Relaxed structures from a DFT study of B on Ga's site at the As core of the Lomer edge dislocation in GaAs (F-43m)

They can include metastable forms and reference structures, such as a clean host or a free molecule. Learned potentials proposed many of the starting structures, and made any amorphous part.

The defect in the dipole's cell (As280BGa279), relaxed in r2SCAN:
560
Lattice="19.9079 -20.1493 -2.0116 19.9108 20.1493 1.9971 0 0 16.0337" pbc="T T T"
Ga 19.936 -18.008 -0.013
As 22.033 -16.569 -0.01
As 18.037 -16.549 -0.023
Ga 20.433 -12.258 -0.01
Ga 24.429 -12.282 -0.01
Ga 16.542 -12.148 -0.009
Ga 12.631 -11.984 -0.005
As 26.51 -10.879 -0.011
As 18.528 -10.759 -0.008
As 22.447 -10.817 -0.01
As 10.616 -10.679 -0.005
As 14.637 -10.683 -0.006
Ga 8.634 -6.678 -0.003
Ga 12.597 -6.676 -0.005
Ga 16.494 -6.567 -0.006
Ga 20.363 -6.478 -0.008
Ga 24.372 -6.47 -0.01
Ga 28.465 -6.37 -0.011
Ga 32.583 -6.365 -0.012
As 10.614 -5.363 -0.004
As 6.729 -5.226 -0.003
As 14.501 -5.225 -0.005
As 18.351 -5.039 -0.007
As 22.313 -5.029 -0.009
As 26.35 -4.975 -0.01
As 34.699 -4.969 -0.012
As 30.524 -4.842 -0.011
Ga 9.393 -1.237 -0.004
Ga 11.829 -1.236 -0.004
Ga 5.54 -0.822 -0.001
Ga 15.675 -0.821 -0.006
Ga 1.509 -0.744 0
Ga 19.687 -0.743 -0.007
Ga 23.721 -0.704 -0.009
Ga 37.25 -0.704 -0.013
Ga 27.798 -0.623 -0.01
B 33.153 -0.575 -0.012
As 32.879 -1.83 1.75
Ga 34.815 -3.446 1.934
Ga 30.543 -3.288 1.94
As 19.557 -19.405 1.997
Ga 18.275 -15.119 1.983
Ga 22.253 -15.144 1.994
As 20.315 -13.687 1.99
As 24.343 -13.737 1.994
As 16.475 -13.526 1.996
Ga 18.526 -9.365 1.996
Ga 22.45 -9.371 1.994
Ga 26.499 -9.388 1.994
Ga 30.526 -9.392 1.992
Ga 10.615 -9.337 1.999
Ga 14.624 -9.337 1.998
As 8.607 -8.021 2.001
As 12.623 -8.02 1.999
As 16.575 -7.936 1.998
As 20.466 -7.903 1.996
As 24.459 -7.93 1.994
As 28.512 -7.866 1.993
Ga 10.614 -4.03 2.001
Ga 6.845 -3.865 2.001
Ga 14.384 -3.864 2
Ga 18.156 -3.627 1.997
Ga 22.124 -3.598 1.996
Ga 26.211 -3.523 1.995
As 8.79 -2.513 2.001
As 12.438 -2.512 2
As 5.121 -2.216 2.004
As 16.107 -2.214 1.998
As 20.043 -2.149 1.997
As 24.051 -2.119 1.996
As 37.002 -2.115 1.993
As 28.207 -2.02 1.99
Ga 8.178 1.911 2.001
Ga 13.048 1.913 1.999
Ga 4.045 2.096 2.002
Ga 17.178 2.1 1.997
Ga 21.193 2.146 1.996
Ga 35.867 2.145 1.956
Ga 25.132 2.201 1.995
Ga 28.824 2.625 1.955
Ga 32.291 2.617 1.986
As 10.614 3.111 2
As 6.234 3.468 2.001
As 14.991 3.471 1.999
As 19.098 3.586 1.997
As 23.072 3.635 1.996
As 26.802 3.899 1.981
As 34.282 3.921 1.99
As 30.556 4.223 1.965
Ga 8.599 7.724 2.001
Ga 12.633 7.725 1.999
Ga 16.709 7.871 1.998
Ga 20.702 7.901 1.996
Ga 24.602 7.999 1.994
Ga 28.516 8.158 1.991
As 10.616 9.251 2
As 14.629 9.273 1.999
As 18.687 9.342 1.998
As 22.615 9.39 1.995
As 26.509 9.461 1.994
Ga 24.647 13.581 1.995
Ga 16.767 13.686 1.999
Ga 20.777 13.672 1.997
As 18.828 15.123 1.997
As 22.79 15.109 1.996
Ga 33.245 -0.607 3.917
Ga 19.952 -18.005 4.001
As 22.044 -16.565 4
As 18.072 -16.518 4
Ga 20.433 -12.259 3.996
Ga 24.43 -12.282 3.998
Ga 16.543 -12.148 4.001
Ga 12.628 -11.991 3.998
As 26.51 -10.878 3.998
As 18.528 -10.759 4.001
As 22.447 -10.818 3.997
As 10.616 -10.683 4.002
As 14.634 -10.688 4
Ga 8.633 -6.68 4.006
Ga 12.596 -6.679 4.004
Ga 16.494 -6.568 4.003
Ga 20.364 -6.479 4
Ga 24.373 -6.471 3.999
Ga 28.479 -6.351 3.984
Ga 32.581 -6.347 3.986
As 10.614 -5.364 4.005
As 6.728 -5.227 4.005
As 14.501 -5.227 4.004
As 18.351 -5.04 4.002
As 22.314 -5.03 4
As 26.352 -4.973 3.998
As 34.673 -4.917 3.957
As 30.541 -4.802 3.962
Ga 9.398 -1.238 4.005
Ga 11.832 -1.237 4.005
Ga 5.554 -0.823 4.007
Ga 15.675 -0.821 4.002
Ga 1.543 -0.743 4.009
Ga 19.687 -0.742 4.001
Ga 23.722 -0.7 4
Ga 37.329 -0.696 3.997
Ga 27.813 -0.625 4
As 7.749 0.53 4.006
As 13.479 0.532 4.003
As 3.677 0.694 4.008
As 17.551 0.697 4.001
As 21.582 0.745 4.001
As 25.618 0.814 4.001
As 35.43 0.814 3.996
As 29.282 1.335 3.997
As 31.766 1.336 4.01
Ga 10.615 4.638 4.004
Ga 6.4 4.912 4.005
Ga 14.829 4.914 4.003
Ga 18.883 5.011 4.001
Ga 22.852 5.052 4
Ga 26.694 5.283 3.984
Ga 34.375 5.296 3.994
Ga 30.54 5.537 3.971
As 8.58 6.218 4.005
As 12.65 6.22 4.004
As 16.794 6.417 4.003
As 20.814 6.478 4.001
As 24.678 6.615 3.993
As 28.533 6.81 3.986
As 32.534 6.822 3.99
Ga 14.64 10.765 4.003
Ga 18.686 10.788 4.003
Ga 22.614 10.785 3.999
Ga 26.518 10.808 3.998
As 16.676 12.229 4.003
As 20.674 12.248 4.001
As 24.567 12.211 3.999
As 12.63 12.288 4.004
Ga 22.984 16.522 4
Ga 19.019 16.554 4
As 21.096 17.999 4.003
As 19.558 -19.406 6.005
Ga 18.29 -15.1 6.005
Ga 22.259 -15.141 6.005
As 20.326 -13.677 6.005
As 24.347 -13.734 6.004
As 16.475 -13.523 6.007
Ga 18.527 -9.366 6.006
Ga 22.449 -9.373 6.003
Ga 26.504 -9.381 5.999
Ga 30.527 -9.385 5.998
Ga 10.615 -9.342 6.009
Ga 14.622 -9.343 6.007
As 8.608 -8.024 6.009
As 12.622 -8.023 6.008
As 16.573 -7.94 6.007
As 20.466 -7.903 6.005
As 24.459 -7.931 6.003
As 28.518 -7.853 5.994
Ga 10.615 -4.03 6.008
Ga 6.846 -3.866 6.009
Ga 14.385 -3.865 6.008
Ga 18.157 -3.626 6.005
Ga 22.126 -3.597 6.004
Ga 26.217 -3.518 6.003
Ga 34.825 -3.507 5.992
Ga 30.535 -3.347 5.992
As 8.791 -2.513 6.008
As 12.439 -2.513 6.009
As 5.122 -2.216 6.011
As 16.108 -2.214 6.006
As 20.044 -2.149 6.005
As 24.053 -2.118 6.004
As 36.994 -2.115 5.999
As 28.221 -2.024 6.003
As 32.83 -2.007 5.958
Ga 8.183 1.912 6.01
Ga 13.048 1.913 6.007
Ga 4.055 2.099 6.012
Ga 17.176 2.101 6.005
Ga 21.187 2.147 6.005
Ga 25.125 2.203 6.004
Ga 35.924 2.203 6
Ga 28.792 2.675 6
Ga 32.258 2.678 6.007
As 10.615 3.112 6.009
As 6.241 3.47 6.011
As 14.99 3.472 6.008
As 19.094 3.587 6.006
As 23.065 3.637 6.006
As 26.77 3.926 6.001
As 34.281 3.927 6.001
As 30.525 4.272 5.999
Ga 8.6 7.725 6.009
Ga 12.633 7.727 6.008
Ga 16.708 7.872 6.006
Ga 20.701 7.902 6.005
Ga 24.603 7.996 5.998
Ga 28.519 8.151 5.992
As 10.616 9.253 6.009
As 14.629 9.276 6.008
As 18.687 9.342 6.007
As 22.616 9.389 6.002
As 26.512 9.456 5.998
Ga 24.647 13.579 6.004
Ga 16.746 13.716 5.989
Ga 20.774 13.672 6.005
As 18.825 15.127 6.004
As 22.789 15.108 6.005
Ga 19.952 -18.005 8.009
As 22.044 -16.566 8.009
As 18.072 -16.518 8.009
Ga 20.433 -12.259 8.014
Ga 24.433 -12.278 8.008
Ga 16.544 -12.148 8.012
Ga 12.628 -11.991 8.017
As 26.514 -10.871 8.007
As 18.529 -10.759 8.011
As 22.447 -10.817 8.01
As 10.615 -10.682 8.016
As 14.634 -10.688 8.014
Ga 8.634 -6.68 8.013
Ga 12.596 -6.679 8.011
Ga 16.494 -6.568 8.01
Ga 20.364 -6.479 8.009
Ga 24.374 -6.469 8.007
Ga 28.473 -6.364 8.006
Ga 32.581 -6.363 8.005
As 10.614 -5.364 8.012
As 6.729 -5.228 8.013
As 14.501 -5.227 8.011
As 18.351 -5.04 8.009
As 22.314 -5.029 8.008
As 26.353 -4.973 8.006
As 34.69 -4.957 8.004
As 30.529 -4.835 8.005
Ga 9.398 -1.238 8.012
Ga 11.832 -1.238 8.013
Ga 5.555 -0.823 8.015
Ga 15.675 -0.821 8.01
Ga 1.544 -0.744 8.016
Ga 19.687 -0.743 8.009
Ga 23.722 -0.699 8.008
Ga 37.327 -0.698 8.003
Ga 27.814 -0.624 8.006
Ga 33.232 -0.622 8.005
As 7.75 0.53 8.014
As 13.479 0.531 8.011
As 3.679 0.695 8.016
As 17.551 0.696 8.009
As 21.581 0.745 8.009
As 25.618 0.815 8.008
As 35.43 0.814 8.003
As 29.28 1.339 8.006
As 31.765 1.337 8.005
Ga 10.616 4.64 8.013
Ga 6.404 4.914 8.015
Ga 14.828 4.916 8.012
Ga 18.88 5.012 8.01
Ga 22.847 5.054 8.01
Ga 26.68 5.299 8.007
Ga 34.372 5.301 8.005
Ga 30.525 5.572 8.006
As 8.582 6.221 8.014
As 12.65 6.223 8.013
As 16.792 6.42 8.012
As 20.809 6.481 8.011
As 24.666 6.625 8.008
As 28.516 6.83 8.007
As 32.534 6.831 8.005
Ga 14.639 10.774 8.008
Ga 18.679 10.798 8.006
Ga 22.616 10.783 8.008
Ga 26.522 10.8 8.007
As 16.668 12.248 8
As 20.675 12.248 8.009
As 24.571 12.205 8.007
As 12.63 12.298 8.005
Ga 22.985 16.521 8.009
Ga 19.014 16.556 8.01
As 21.097 18 8.01
As 19.557 -19.406 10.014
Ga 18.275 -15.119 10.027
Ga 22.254 -15.143 10.014
As 20.315 -13.687 10.019
As 24.344 -13.735 10.012
As 16.475 -13.526 10.018
Ga 18.527 -9.365 10.015
Ga 22.451 -9.37 10.013
Ga 26.505 -9.381 10.014
Ga 30.527 -9.385 10.013
Ga 10.615 -9.336 10.018
Ga 14.624 -9.337 10.015
As 8.607 -8.02 10.018
As 12.623 -8.02 10.016
As 16.575 -7.936 10.015
As 20.467 -7.903 10.013
As 24.46 -7.929 10.011
As 28.518 -7.853 10.018
Ga 10.615 -4.031 10.016
Ga 6.846 -3.866 10.017
Ga 14.385 -3.865 10.015
Ga 18.157 -3.627 10.013
Ga 22.126 -3.597 10.012
Ga 26.217 -3.518 10.01
Ga 34.825 -3.507 10.017
Ga 30.535 -3.347 10.019
As 8.791 -2.513 10.016
As 12.439 -2.513 10.017
As 5.122 -2.216 10.019
As 16.108 -2.214 10.014
As 20.044 -2.149 10.013
As 24.053 -2.118 10.012
As 36.994 -2.115 10.007
As 28.221 -2.024 10.01
Ga 8.183 1.912 10.019
Ga 13.048 1.913 10.015
Ga 4.055 2.099 10.02
Ga 17.176 2.101 10.013
Ga 21.187 2.147 10.013
Ga 25.126 2.203 10.013
Ga 35.924 2.203 10.005
Ga 28.792 2.675 10.013
Ga 32.258 2.678 10.002
As 10.615 3.112 10.017
As 6.241 3.47 10.019
As 14.99 3.472 10.015
As 19.094 3.587 10.014
As 23.065 3.636 10.013
As 26.77 3.926 10.013
As 34.281 3.927 10.008
As 30.525 4.272 10.012
Ga 8.602 7.729 10.018
Ga 12.633 7.732 10.017
Ga 16.706 7.877 10.015
Ga 20.696 7.909 10.014
Ga 24.602 7.997 10.017
Ga 28.518 8.151 10.021
As 10.617 9.26 10.017
As 14.628 9.283 10.016
As 18.681 9.354 10.015
As 22.615 9.39 10.015
As 26.511 9.457 10.017
Ga 24.648 13.578 10.01
Ga 16.759 13.695 10.016
Ga 20.776 13.673 10.013
As 18.826 15.125 10.014
As 22.791 15.107 10.012
As 32.83 -2.007 10.051
Ga 19.936 -18.008 12.023
As 22.034 -16.569 12.018
As 18.037 -16.549 12.032
Ga 20.433 -12.258 12.019
Ga 24.43 -12.282 12.016
Ga 16.542 -12.148 12.022
Ga 12.631 -11.984 12.021
As 26.51 -10.878 12.015
As 18.528 -10.759 12.019
As 22.447 -10.817 12.016
As 10.616 -10.679 12.022
As 14.637 -10.683 12.02
Ga 8.633 -6.677 12.022
Ga 12.596 -6.676 12.02
Ga 16.494 -6.566 12.019
Ga 20.364 -6.478 12.017
Ga 24.374 -6.47 12.015
Ga 28.479 -6.35 12.028
Ga 32.581 -6.347 12.024
As 10.614 -5.363 12.021
As 6.727 -5.226 12.022
As 14.501 -5.225 12.02
As 18.352 -5.039 12.018
As 22.314 -5.029 12.016
As 26.352 -4.973 12.014
As 30.541 -4.802 12.048
Ga 9.398 -1.238 12.021
Ga 11.832 -1.238 12.021
Ga 5.554 -0.823 12.023
Ga 15.675 -0.821 12.018
Ga 1.543 -0.744 12.023
Ga 19.687 -0.743 12.017
Ga 23.722 -0.7 12.015
Ga 37.329 -0.696 12.009
Ga 27.814 -0.625 12.013
As 7.749 0.53 12.022
As 13.479 0.531 12.019
As 3.677 0.694 12.024
As 17.551 0.696 12.017
As 21.582 0.744 12.016
As 25.619 0.813 12.016
As 35.43 0.813 12.009
As 29.282 1.335 12.016
As 31.766 1.336 11.999
Ga 10.615 4.639 12.021
Ga 6.401 4.913 12.024
Ga 14.829 4.916 12.019
Ga 18.882 5.012 12.018
Ga 22.851 5.053 12.017
Ga 26.694 5.283 12.029
Ga 34.375 5.296 12.015
Ga 30.54 5.537 12.04
As 8.58 6.221 12.021
As 12.65 6.222 12.02
As 16.793 6.419 12.018
As 20.812 6.48 12.016
As 24.678 6.615 12.022
As 28.533 6.81 12.027
As 32.534 6.822 12.02
Ga 14.638 10.774 12.024
Ga 18.678 10.799 12.024
Ga 22.612 10.787 12.018
Ga 26.518 10.809 12.017
As 16.668 12.248 12.031
As 24.566 12.211 12.017
As 12.629 12.298 12.029
As 20.672 12.251 12.019
Ga 22.985 16.521 12.017
Ga 19.015 16.556 12.018
As 21.097 18 12.016
As 34.673 -4.916 12.052
Ga 33.245 -0.607 12.093
As 19.508 -19.41 14.022
Ga 18.279 -15.117 14.022
Ga 22.252 -15.144 14.021
As 20.316 -13.685 14.021
As 24.342 -13.737 14.02
As 16.472 -13.529 14.023
Ga 18.527 -9.364 14.023
Ga 22.45 -9.37 14.02
Ga 26.499 -9.388 14.019
Ga 30.526 -9.392 14.019
Ga 10.616 -9.335 14.025
Ga 14.624 -9.336 14.024
As 8.607 -8.02 14.026
As 12.623 -8.019 14.024
As 16.575 -7.936 14.024
As 20.466 -7.902 14.021
As 24.459 -7.93 14.019
As 28.512 -7.866 14.019
Ga 10.614 -4.03 14.025
Ga 6.845 -3.865 14.027
Ga 14.384 -3.864 14.025
Ga 18.156 -3.626 14.022
Ga 22.124 -3.598 14.02
Ga 26.212 -3.523 14.018
As 8.79 -2.512 14.025
As 12.438 -2.512 14.026
As 5.12 -2.215 14.027
As 16.107 -2.213 14.023
As 20.044 -2.149 14.022
As 24.052 -2.119 14.02
As 37.001 -2.114 14.014
As 28.207 -2.02 14.024
Ga 8.178 1.911 14.027
Ga 13.048 1.913 14.023
Ga 4.046 2.096 14.031
Ga 17.178 2.101 14.021
Ga 21.192 2.146 14.021
Ga 35.867 2.145 14.049
Ga 25.132 2.201 14.021
Ga 32.29 2.618 14.023
As 10.614 3.111 14.025
As 6.235 3.469 14.027
As 14.991 3.471 14.023
As 19.097 3.586 14.022
As 23.071 3.636 14.021
As 26.802 3.899 14.032
As 34.281 3.921 14.019
As 30.555 4.223 14.047
Ga 8.6 7.725 14.026
Ga 12.633 7.727 14.025
Ga 16.708 7.872 14.023
Ga 20.701 7.902 14.021
Ga 24.601 7.999 14.022
Ga 28.516 8.158 14.022
As 10.616 9.253 14.025
As 14.629 9.276 14.024
As 18.687 9.342 14.022
As 22.614 9.391 14.021
As 26.509 9.461 14.021
Ga 24.645 13.582 14.02
Ga 16.746 13.716 14.042
Ga 20.773 13.674 14.023
As 18.824 15.128 14.024
As 22.787 15.11 14.022
Ga 34.815 -3.446 14.075
Ga 30.543 -3.289 14.071
Ga 28.824 2.625 14.058
As 32.879 -1.83 14.259
As 7.741 0.529 16.031
As 13.478 0.531 16.028
As 3.658 0.692 16.033
As 17.551 0.696 16.026
As 21.583 0.744 16.025
As 35.216 0.683 16.019
As 25.615 0.812 16.025
As 29.382 1.24 16.023
As 31.952 1.178 16.021
Ga 10.615 4.638 16.029
Ga 6.4 4.912 16.031
Ga 14.829 4.914 16.028
Ga 18.883 5.01 16.026
Ga 22.852 5.051 16.025
Ga 26.688 5.287 16.024
Ga 34.367 5.295 16.021
Ga 30.535 5.56 16.023
As 8.579 6.218 16.03
As 12.65 6.22 16.028
As 16.794 6.416 16.027
As 20.814 6.477 16.026
As 24.674 6.619 16.024
As 28.524 6.82 16.023
As 32.536 6.831 16.021
Ga 14.64 10.765 16.029
Ga 18.686 10.788 16.026
Ga 22.615 10.786 16.025
Ga 26.519 10.809 16.024
As 16.676 12.229 16.028
As 20.674 12.248 16.026
As 24.568 12.211 16.024
As 12.63 12.288 16.029
Ga 22.984 16.523 16.027
Ga 19.019 16.555 16.029
As 21.095 18 16.024
